crystal  symmetry  case  method  electronic density of states near the Fermi level (within about 0.2 eV) [states/eV per atom]
Y3IrPd2Al3  P-62m  (10-10) surface, 6.0 Å film  DFT-PBEsol  0.607